DFT results

r²SCAN run on P substituting for Al at the Σ5 (310)[001] symmetric tilt grain boundary in L12 Al3Sc, most stable site, one solute atom per 1.06 nm² finished: shortest P-Al distance from the solute = 2.38 Å, shortest P-Sc distance from the solute = 2.62 Å, Voronoi volume of the P solute = 16.0 Å³